Simulation summary

HSE06 ΔSCF on r2SCAN+rVV10 geometries predicts that a surface Al atom (bonded to 3 O, and to C of the adsorbate; 0.1 Å below the adsorbate-free surface's top heavy atom) beside reacted InMe3 (split into C2H6In (on O) and CH3 (on Al)) on clean amorphous Al₂O₃ surface (adsorbed at an areal density of 0.90/nm²) (remark: its lab check passed, but had no case like this; one small patch, and a learned potential made the glass; other products may be lower) has an E_B(Al 2p3/2) − E_B(substrate Al 2p3/2) of -0.93 eV.